DFT (r2SCAN) predicts that the nearest metal to an H on metal at interstitial H (charge -1) in InGaZnO4 (amorphous, low density, 4.75 g/cm³) (remark: such values missed their lab check, which had only other elements; a learned potential made the glass; some sites aren't minima in HSE06; some sites include a lasting rearrangement of the glass; most sites probably have a lower form) has a mean absolute nuclear quadrupole coupling constant C_Q of indium-115 across 10 sites where that atom is indium of 321 MHz, a ¹¹⁵In nuclear quadrupole coupling constant C_Q (absolute value, minimum over 10 indium sites) of 75 MHz, a ¹¹⁵In C_Q magnitude (max. of 10 In sites) of 473 MHz, a 1σ dispersion in the magnitude of C_Q (e²qQ/h) for ¹¹⁵In over 10 indium sites of 145 MHz, a size of the quadrupole coupling C_Q of ¹¹⁵In (mean over the 6 sites where it's bonded to 4 O and 1 H) of 360 MHz and a size of the quadrupole coupling C_Q of ¹¹⁵In (mean over the 3 sites where it's bonded to 5 O and 1 H) of 204 MHz.